Simulation summary

At the RPBE-D3//r²SCAN+rVV10 level, I2/hydroxylated α-Al2O3(0001), bridging OH density 15.3 nm⁻² (molecularly adsorbed at 0.73 per nm²) (remark: not checked against measurements) shows an adsorbate binding energy E_b (more negative = stronger binding) of -0.80 eV.
According to RPBE-D3//r²SCAN+rVV10, SbI3 adsorbed on α-cristobalite SiO2(101) with 4.9 single silanols per nm² (coverage 0.61 per nm², intact) (remark: the same calculation in r2SCAN+rVV10 missed its lab check) has an adsorbate binding energy E_b (more negative = stronger binding) of -0.65 eV.
At the rev-vdW-DF2//r²SCAN+rVV10 level, MoCl5 adsorbed on bare Si(100), with buckled dimers (p(2×2)) (coverage 0.85 per nm², intact) (remark: the same calculation in r2SCAN+rVV10 missed its lab check; at best metastable, as a reacted form is lower in r2SCAN+rVV10) shows an adsorbate binding energy E_b (more negative = stronger binding) of -3.51 eV.
At the rev-vdW-DF2 level, N2O adsorbed on Ru(0001) precovered with 1.3 hfac per nm² (1.59 nm² cell, hfac: hexafluoroacetylacetonate) (remark: this method missed its lab check on clean surfaces) shows an adsorption energy ΔE_ads (exothermic negative) of -1.20 eV.
According to HSE06-D3//r²SCAN+rVV10, CoCp2 adsorbed on bare monoclinic HfO2(-111) (molecularly adsorbed at 0.76 per nm²) (remark: not checked against measurements) has an adsorbate binding energy E_b (more negative = stronger binding) of -1.16 eV.